With DFT (PBEsol), we obtain for silicon at the bismuth position in CuBi in P6_3/mmc (1 out of 16) an a-axis lattice constant of 4.303 Å, a cell length c of 5.083 Å, an average nearest-neighbor distance at the 6-coordinate dopant site of 2.540 Å and a per-atom volume change ΔV/V0 of -2.013 %.